TiVO4(NO3) (P21/c) by r2SCAN+rVV10 -> magnetic moment per atom 0.00 Bohr magnetons per atom